Within LC-ωPBE, a dangling bond of Ge3≡Ge• type near the Ge(001)/GeO2 interface (1.5 Å into the Ge from interface 2, total charge 0, reaction: Ge• + H2 → Ge-H + H) (remark: one path at one site in one model; the released atom ends up bonded, not free; the reactants have a lower arrangement; not checked against measurements) is found to have a forward barrier of 1.11 eV and a reaction energy (final less initial state) of 0.75 eV.

a Si dangling bond back-bonded to three C atoms near the Al2O3/4H-SiC(0001) interface (0.8 Å into the 4H-SiC from interface 1, the Si face, (0001), of 4H-SiC against Al2O3, total charge 0, reaction: Si• + H2 → Si-H + H) was studied in r2SCAN meta-GGA (remark: one path at one site in one model; the same calculation in HSE06 missed its lab check), where its forward barrier equals 0.52 eV, its reverse barrier equals 0.08 eV and its reaction energy (final less initial state) equals 0.44 eV.

Within HSE06 hybrid DFT, a Ge dangling bond (backed by two Ge and one O) near the interface of Al2O3 on Ge(001) (0.3 Å into the Ge from interface 2, the lower (001) face of Ge against Al2O3, total charge +1, reaction: Ge-H + H on an anion → bare Ge + H2) (remark: one path at one site in one model; not checked against measurements) is found to have a forward barrier of 1.41 eV.

Within HISS, a dangling bond of Si3≡Si• type near the Si(001)/HfO2 interface (0.6 Å into the Si from interface 1, the upper (001) face of Si against HfO2, total charge 0, reaction: Si-H → H in one of that atom's back bonds) (remark: one path at one site in one model; the same calculation in HSE06 missed its lab check) is found to have a forward barrier of 1.64 eV, a reverse barrier of 0.16 eV and a reaction energy (final less initial state) of 1.48 eV.

a Si dangling bond (backed by two O and one Si) near the interface of SiO2 on Si0.75Ge0.25(110) strained to Si (1.4 Å into the amorphous SiO2 from interface 1, total charge 0, reaction: Si• + HF → Si-F + H) was studied in RPBE (remark: one path at one site in one model; not checked against measurements), where its forward barrier equals 0.64 eV, its reverse barrier equals 1.54 eV and its reaction energy (final less initial state) equals -0.89 eV.

Within HISS, a C₃≡Si• defect near the nitrided SiO2/4H-SiC interface on the (0001) and (000-1) faces (0.7 Å into the 4H-SiC from interface 1, the Si face, (0001), of 4H-SiC against nitrided SiO2, total charge 0, reaction: Si-H + H′2 → Si-H′ + HH′) (remark: one path at one site in one model; the same calculation in HSE06 missed its lab check) is found to have a forward barrier of 2.61 eV, a reverse barrier of 2.61 eV and a reaction energy (final less initial state) of 0.00 eV.

model 2 of the a-SiO2/a-InGaZnO4 interface with a nearby oxygen vacancy (1.8 Å into the amorphous SiO2 from interface 2, total charge 0, reaction: the O vacancy + H2 → 2 H on its cations) was studied in HISS (remark: one path at one site in one model; may include a change elsewhere in the stack; not checked against measurements), where its forward barrier equals 1.85 eV, its reverse barrier equals 2.28 eV and its reaction energy (final less initial state) equals -0.44 eV.

V_O defect in the interface region of a-Al2O3 on a-In3GaZn2O8 (0.6 Å into the amorphous In3GaZn2O8 from interface 2, total charge 0, reaction: the O vacancy + H2 → 2 H on its cations) was studied in HISS (remark: one path at one site in one model; an end point may not be fully relaxed; not checked against measurements), where its forward barrier equals 0.69 eV.

Within HSE06 hybrid DFT, a regular As-As bond near the interface of Al2O3 on As-terminated In0.5Ga0.5As(001) (1.2 Å into the In0.5Ga0.5As from interface 1, the upper As-terminated (001) face of In0.5Ga0.5As against Al2O3, total charge 0, reaction: among the atoms of As-As + H2, a step that breaks As-As and H-H and forms As-H and As-H) (remark: one path at one site in one model; a more direct path may be much lower; not checked against measurements) is found to have a forward barrier of 1.02 eV and a reverse barrier of 0.71 eV.

A Si dangling bond (backed by three Si, a centre of the Pb family) near the interface of SiO2 on Si(001) (model 3) (0.9 Å into the Si from interface 1, total charge 0, reaction: Si• + H2 → Si-H + H) was studied in LC-ωPBE (remark: one path at one site in one model; the released atom ends up bonded, not free; the same calculation in HSE06 missed its lab check), where its forward barrier equals 1.02 eV, its reverse barrier equals 0.41 eV and its reaction energy (final less initial state) equals 0.61 eV.

Within r2SCAN meta-GGA, V_O defect in the interface region of a-Al2O3 on a-InGaZn4O7 (5.1 Å into the amorphous Al2O3 from interface 2, total charge +2, reaction: H in the O vacancy + H on a nearby anion → the vacancy + H2) (remark: one path at one site in one model; may include a change elsewhere in the stack; not checked against measurements) is found to have a forward barrier of 1.15 eV, a reverse barrier of 1.02 eV and a reaction energy (final less initial state) of 0.14 eV.

Within r2SCAN meta-GGA, an N vacancy near the interface of SiO2 on the polar faces of GaN (3.9 Å into the GaN from interface 1, the Ga face, (0001), of GaN against SiO2, total charge +2, reaction: H in the N vacancy → the vacancy + H on a nearby anion) (remark: one path at one site in one model; not checked against measurements) is found to have a forward barrier of 2.19 eV, a reverse barrier of 1.28 eV and a reaction energy (final less initial state) of 0.91 eV.

threefold-coordinated Si atom bonded to two Si and one O, close to the Al2O3/Si(001) interface (0.6 Å into the Si from interface 1, the upper (001) face of Si against Al2O3, total charge 0, reaction: Si-H + HF → Si-F + H2) was studied in r2SCAN meta-GGA (remark: one path at one site in one model; not checked against measurements), where its forward barrier equals 1.64 eV, its reverse barrier equals 1.45 eV and its reaction energy (final less initial state) equals 0.19 eV.

Within r2SCAN+rVV10, regular Al-O bonding site near the all-amorphous interface of Al2O3 on InGa3Zn2O8 (0.8 Å into the amorphous Al2O3 from interface 2, total charge 0, reaction: Al-O + H2 → Al-H + H-O) (remark: one path at one site in one model; not checked against measurements) is found to have a forward barrier of 0.28 eV, a reverse barrier of 0.14 eV and a reaction energy (final less initial state) of 0.13 eV.

Within HISS, a Si dangling bond (backed by three N) near the interface of Si3N4 on the polar faces of Al0.25Ga0.75N (5.1 Å into the amorphous Si3N4 from interface 2, the N face, (000-1), of Al0.25Ga0.75N against Si3N4, total charge 0, reaction: Si-H + HF → Si-F + H2) (remark: one path at one site in one model; not checked against measurements) is found to have a forward barrier of 1.88 eV, a reverse barrier of 0.86 eV and a reaction energy (final less initial state) of 1.01 eV.

Within r2SCAN+rVV10, a Si dangling bond (back-bonded to two Ge and one O) near the HfO2/SiO2/Si0.75Ge0.25(001) interface with Si0.75Ge0.25 strained to Si (0.4 Å into the Si0.75Ge0.25 from interface 4, the lower (001) face of Si0.75Ge0.25 against SiO2, total charge 0, reaction: Si-H + HF → Si-F + H2) (remark: one path at one site in one model; not checked against measurements) is found to have a forward barrier of 1.95 eV.